Computed values

Rb2TiBr6 (Fm-3m), In substituting for Ti, 1 in 4 / DFT-r2SCAN / energy of substitution: 3.54 eV
KLiCrO4 (I-4), (100) surface, 5.5 Å film / HSE12s / ionization potential (IP): 7.03 eV